DFT results

silicon, Sn-Pt pair (Sn$_{\mathrm{Si}}$–Pt$_{\mathrm{Si}}$), net magnetization 1 μB (q = +1), 0 μB (q = 0) | HSE (remark: the spin is unsure; such values missed their lab check) | Franck–Condon relaxation energy in charge state +1 after a vertical transition from charge state 0 0.14 eV | Huang–Rhys S of the final charge state +1 after a vertical transition at the geometry of charge state 0 9.6 | ħω_eff, charge state q = +1, along the +1/0 configuration coordinate 15 meV | Franck–Condon relaxation energy in charge state 0 after a vertical transition from charge state +1 0.16 eV | Huang–Rhys S of the final charge state 0 after a vertical transition at the geometry of charge state +1 10 | ħω_eff, charge state q = 0, along the +1/0 configuration coordinate 16 meV
monoclinic hafnia (space group P2$_{1}$/c, No. 14), Re incorporated on the Hf sublattice, net magnetization 1 μB (q = +2), 2 μB (q = +1) | HSE (remark: such values missed their lab check) | Franck–Condon relaxation energy in charge state +2 after a vertical transition from charge state +1 0.95 eV | Huang–Rhys S of the final charge state +2 after a vertical transition at the geometry of charge state +1 21 | ħω_eff, charge state q = +2, along the +2/+1 configuration coordinate 37 meV | Franck–Condon relaxation energy in charge state +1 after a vertical transition from charge state +2 1.01 eV | Huang–Rhys S of the final charge state +1 after a vertical transition at the geometry of charge state +2 23 | ħω_eff, charge state q = +1, along the +2/+1 configuration coordinate 37 meV
wurtzite GaN (space group P63mc), interstitial Co, net spin 3 μB at charge +2 and 2 μB at charge +1 | HSE (remark: such values missed their lab check) | Franck–Condon relaxation energy in charge state +2 after a vertical transition from charge state +1 0.61 eV | Huang–Rhys S of the final charge state +2 after a vertical transition at the geometry of charge state +1 12 | ħω_eff, charge state q = +2, along the +2/+1 configuration coordinate 43 meV | Franck–Condon relaxation energy in charge state +1 after a vertical transition from charge state +2 0.61 eV | Huang–Rhys S of the final charge state +1 after a vertical transition at the geometry of charge state +2 12 | ħω_eff, charge state q = +1, along the +2/+1 configuration coordinate 43 meV
α-quartz silicon dioxide, Fe interstitial defect, spin state with total moment 3 μB for defect charge -1 and 2 μB for defect charge -2, metastable form of the defect at charge -2 | r²SCAN (remark: such values missed their lab check) | Franck–Condon relaxation energy in charge state -1 after a vertical transition from charge state -2 1.16 eV
4H-silicon carbide, vacancy-Cl pair (V$_{\mathrm{C}}$–Cl$_{\mathrm{C}}$), C(h)–C(h) pair, M = 1 μB (q = +2), M = 0 μB (q = +1), metastable at q = +2 | DD-r2SCAN (remark: such values missed their lab check) | Franck–Condon relaxation energy in charge state +2 after a vertical transition from charge state +1 0.52 eV | Huang–Rhys S of the final charge state +2 after a vertical transition at the geometry of charge state +1 11 | ħω_eff, charge state q = +2, along the +2/+1 configuration coordinate 41 meV | Franck–Condon relaxation energy in charge state +1 after a vertical transition from charge state +2 0.56 eV | Huang–Rhys S of the final charge state +1 after a vertical transition at the geometry of charge state +2 11 | ħω_eff, charge state q = +1, along the +2/+1 configuration coordinate 45 meV
IGZO (space group P2/m, No. 10), Se incorporated on the O sublattice, cation-ordered structure, O site coordinated by 2 Ga + 2 Zn (mean distance 2.03 Å), total magnetic moment 0 μB for q = +2 and 1 μB for q = +1 | HISS (remark: one charge is never the lowest (negative U); such values missed their lab check) | Franck–Condon relaxation energy in charge state +2 after a vertical transition from charge state +1 2.20 eV
beta-silicon nitride, Ge incorporated on the N sublattice, on N bonded to 3 Si at 1.73 Å on average, magnetization 0 μB per cell at charge +1 and 1 μB per cell at charge 0 | HSE (remark: one charge is never the lowest (negative U); such values missed their lab check) | Franck–Condon relaxation energy in charge state +1 after a vertical transition from charge state 0 1.02 eV | Huang–Rhys S of the final charge state +1 after a vertical transition at the geometry of charge state 0 27 | ħω_eff, charge state q = +1, along the +1/0 configuration coordinate 32 meV | Franck–Condon relaxation energy in charge state 0 after a vertical transition from charge state +1 1.38 eV | Huang–Rhys S of the final charge state 0 after a vertical transition at the geometry of charge state +1 50 | ħω_eff, charge state q = 0, along the +1/0 configuration coordinate 24 meV